DFT results

YbCr2Si2 [I4/mmm] by r²SCAN -> d ln μ/d ln V of the magnetic moment μ 0.91, bulk modulus (K) 86.5 GPa
Ba10LaBi9O30 [P-1] by r²SCAN -> Bi 6s orbital occupancy per atom 1.3, occupied Bi 6s band center relative to the valence band maximum -9.02 eV, Bi 6p orbital occupancy per atom 1.2, occupied Bi 6p band center relative to the valence band maximum -4.67 eV, O 2p orbital occupancy per atom 5.1, occupied O 2p band center relative to the valence band maximum -2.75 eV
RbSb2(C2O4)F5 [P212121] by r²SCAN -> avg. Bader vol. (Rb) 25.7 Å3, avg. Bader vol. (Sb) 19.3 Å3, avg. Bader vol. (C) 4.6 Å3, avg. Bader vol. (O) 16.1 Å3, avg. Bader vol. (F) 16.3 Å3
Li(NH3)2Br [C2/c] by r²SCAN+SOC -> valence-band spin splitting Δv 0.00 meV, valence-band spin-splitting strength αv 0.00 eV Å, spin splitting of the conduction band 0.00 meV, conduction-band spin-splitting constant α 0.00 eV Å
Cs3Mg2PuBr9 [P-3m1] by r²SCAN+U -> spontaneous magnetization 0.14 T
CoF3 [C222] by r²SCAN+U shifted to the HSE06 gap -> n (E ∥ a, λ = 589 nm) 1.69, refractive index along the b axis at 589 nm 1.70, refractive index nc at 589 nm 1.65; vs experimental value: CoF3 (R-3c): refractive index = 1.703 (at 589 nm, in the basal plane), refractive index = 1.726 (at 589 nm, along c)
nickel indium antimonide Ni9InSb2 [P4/mmm] by r²SCAN -> unscreened plasma frequency 2.42 eV, √⟨v_F²⟩ 2.83 ×10⁵ m/s, λ × ρ0 25.0 ×10⁻¹⁶ Ω m², lowest Drude plasma frequency 2.03 eV, plasma frequency along the direction where it is highest 2.59 eV, figure of merit ρλ along the optimal transport axis 21.9 ×10⁻¹⁶ Ω m²
Ba2Sr6IrPt intermetallic [Fm-3m] by r²SCAN -> small-sphere absorption in water over the 400–700 nm range 32 μm²/μm³, small-sphere absorption in water over the 700–1350 nm range 9.9 μm²/μm³
PrAuSn intermetallic [P63/mmc] by r²SCAN -> resistivity–mean free path product along the worst axis 86.1 ×10⁻¹⁶ Ω m²
hafnium nickel silicide HfNiSi3 [Cmmm] by r²SCAN -> stiffness coefficient c11 257 GPa, stiffness coefficient c12 113 GPa, stiffness coefficient c13 80.0 GPa, stiffness coefficient c22 375 GPa, stiffness coefficient c23 101 GPa, stiffness coefficient c33 258 GPa
Sc4Mg3Hf intermetallic [P4/mmm] by r²SCAN -> minimum Sc–Hf interatomic distance 3.15 Å, minimum Sc–Mg interatomic distance 3.18 Å
strontium calcium magnesium bromide SrCa2MgBr8 [P2/m] by r²SCAN+rVV10 -> energy separation between the two highest valence bands 0.00 eV
radium gadolinium silver selenide RaGdAgSe3 [Cmcm] by r²SCAN+rVV10 -> ⟨q_Bader⟩(Ag) 0.13 e, ⟨q_Bader⟩(Ra) 1.50 e, ⟨q_Bader⟩(Gd) 1.86 e, ⟨q_Bader⟩(Se) -1.16 e
magnesium copper nitride Mg2CuN [Cmcm] by r²SCAN -> imaginary dielectric function ε2 (interband only) at 3 eV 7.5, imaginary dielectric function ε2 (interband only) at 5 eV 3.9
FeCu3Al4 intermetallic [P4/mmm] by r²SCAN -> Fe 3d orbital occupancy per atom 7.2, iron 3d band centre (filled states only, Fermi level at zero) -1.59 eV, Cu 3d orbital occupancy per atom 9.7, copper 3d band centre (filled states only, Fermi level at zero) -4.37 eV, Al 3p orbital occupancy per atom 2.5, aluminum 3p band centre (filled states only, Fermi level at zero) -4.55 eV
La2Ru2Cu [Immm], 99Ru Mössbauer spectrum by r²SCAN -> Ru IS vs. Ru metal 0.05 mm/s, Ru quadrupole coupling constant 0.50 mm/s, ruthenium electric field gradient (Vzz) 6.48 ×10²¹ V/m², asymmetry parameter η of the Ru EFG tensor 0.98
La6IrSe5 [C2/m] by r²SCAN+rVV10 -> spontaneous magnetization 0.032 T, spin polarization of the density of states at the Fermi level -36 %
Co3Rh2Pt2 intermetallic [C2/m] by r²SCAN+SOC -> magnetocrystalline anisotropy constant 2.58 MJ/m³, magnetocrystalline anisotropy energy 0.50 meV per magnetic atom, μ₀H_a 6.2 T, κ (magnetic hardness) 1.72, BH_max limit 219 kJ/m³, spin magnetization 1.05 T
FeNi5Pt6 intermetallic [Cmmm] by r²SCAN -> Fe-projected spin moment magnitude from a calculation with spin-orbit coupling 3.39 μ_B, Ni-projected spin moment magnitude from a calculation with spin-orbit coupling 0.94 μ_B, Pt-projected spin moment magnitude from a calculation with spin-orbit coupling 0.37 μ_B, net spin moment with SOC 9.79 μB per formula unit
La2Mg4CuAg intermetallic [Amm2] by r²SCAN -> resistivity–mean free path product along the worst axis 23.3 ×10⁻¹⁶ Ω m²
CsAs2Se4 [P-1] by r²SCAN+rVV10 -> avg. Bader vol. (Cs) 35.0 Å3, avg. Bader vol. (As) 21.8 Å3, avg. Bader vol. (Se) 30.8 Å3
C14H12S6 [C2/c] by r²SCAN+SOC -> electronic band gap at the r2SCAN+SOC level 2.17 eV
HfTi2C [Cmmm] by r²SCAN -> Ti NQCC (absolute value) 41.4 MHz, frequency of the uppermost Ti NQR line 8.79 MHz, carbon electric field gradient (Vzz) 0.79 ×10²¹ V/m², asymmetry parameter η of the C EFG tensor 0.12
Fe11Si5 [Pm-3m] by r²SCAN -> Fe-3d N(EF) per eV per Fe atom 0.68, Si-3p N(EF) per eV per Si atom 0.092
potassium ditellurite [P21/c] by r²SCAN -> minimum Te–O interatomic distance 1.84 Å, minimum K–O interatomic distance 2.68 Å
cerium nickel tin hydride CeNiSnH [Pnma] by r²SCAN -> Sn 5s orbital occupancy per atom 1.4, tin 5s band centre (filled states only, Fermi level at zero) -7.65 eV, Sn 5p orbital occupancy per atom 2.8, tin 5p band centre (filled states only, Fermi level at zero) -2.58 eV, H 1s orbital occupancy per atom 1.1, hydrogen 1s band centre (filled states only, Fermi level at zero) -5.58 eV
MnCuAu4 intermetallic [C2/m] by r²SCAN -> stiffness coefficient c46 -3.4 GPa
FrHCl2 [Immm] by r²SCAN+rVV10 shifted to the HSE06 gap -> direct absorption onset at α = 1 μm⁻¹ 6.45 eV, calculated absorption threshold measured from the band-gap energy 0.12 eV, direct absorption onset at α = 10 μm⁻¹ 7.15 eV, direct absorption coefficient at 589 nm 0.00 per μm, photovoltaic efficiency limit of a 0.5 μm film from direct optical transitions 0.0 %
lanthanum gold zinc silicide La2AuZn4Si3 [P-4m2] by r²SCAN -> minimum Zn–Si interatomic distance 2.42 Å, minimum Au–Zn interatomic distance 2.55 Å, minimum La–Si interatomic distance 3.24 Å
NbWCr4 intermetallic [F-43m] by r²SCAN (remark: metallic, and in good metals electrons carry most of the heat) -> bulk modulus divided by modulus of rigidity 3.58, speed of longitudinal sound waves 6.03 km/s, transverse wave speed cT 2.72 km/s, mean sound velocity vm 3.06 km/s, θD 385 K, theoretical minimum κL 1.1 W/(m K)
Hf3Nb2Sn3 intermetallic [P63/mcm], 119Sn Mössbauer spectrum by r²SCAN -> Sn Mössbauer shift δ (w.r.t. CaSnO3 or SnO2) 1.56 mm/s, Sn quadrupole splitting -0.96 mm/s, tin electric field gradient (Vzz) 10.5 ×10²¹ V/m², asymmetry parameter η of the Sn EFG tensor 0.83
Fe3Pt7 intermetallic [C2/m] by r²SCAN -> stiffness coefficient c44 106 GPa, stiffness coefficient c55 77.6 GPa, stiffness coefficient c66 92.4 GPa, stiffness coefficient c15 24.0 GPa, stiffness coefficient c25 5.4 GPa, stiffness coefficient c35 -22.8 GPa